Simulation summary

At the r²SCAN+rVV10 level, Cs2PdAuBr6 in I4/mmm shows a lightness in the CIE L*a*b* color space of 59, a CIELAB a* of 6, a b* (CIELAB color) of 27 and a C* of 27.